DFT results

Co(SO$_{4}$)F (space group P$\bar{1}$) by r2SCAN+rVV10 with the gap of HSE06, with independent particles -> k (film, λ = 365 nm) 1.01, real part of the film's complex refractive index at 365 nm 2.38